## HfN3Zr2 in P2/m
DFT-PBE results
formation energy from the elements: -1.8 eV atom⁻¹

## Ba2O6TaTi in P4/mmm
DFT-PBE results
remark: doubtful: it includes the strain energy of another functional's geometry
formation energy from the elements: -3.2 eV atom⁻¹

## NaInF4 in R-3m
revPBE results
remark: doubtful: it includes the strain energy of another functional's geometry
formation energy from the elements: -2.5 eV atom⁻¹

## Pd3PtSi4 in Amm2
DFT-PBEsol results
formation energy from the elements: -0.6 eV atom⁻¹

## C6MoTa5 in C2/m
revPBE results
remark: doubtful: it includes the strain energy of another functional's geometry
formation energy from the elements: -0.5 eV atom⁻¹

## BiLi2PPb in P4mm
DFT-PBEsol results
formation energy from the elements: -0.2 eV atom⁻¹

## CdO8Rh4Zn in F-43m
WC results
remark: doubtful: it includes the strain energy of another functional's geometry
formation energy from the elements: -0.9 eV atom⁻¹

## MnNi in P4/mmm
BLYP results
remark: doubtful: it includes the strain energy of another functional's geometry
formation energy from the elements: -0.1 eV atom⁻¹

## Ti2SiGe in Pmmm
DFT-r2SCAN results
remark: doubtful: it includes the strain energy of another functional's geometry
formation energy from the elements: -0.5 eV atom⁻¹

## GeO4Zn3 in P3m1
DFT-PBE results
formation energy from the elements: -1.2 eV atom⁻¹

## BaMn2O6Sr in P-6m2, in the ferromagnetic phase
DFT-PBEsol results
formation energy from the elements: -2.3 eV atom⁻¹

## Co3Ge2SiTi3 in P-6
DFT-PBEsol results
formation energy from the elements: -0.7 eV atom⁻¹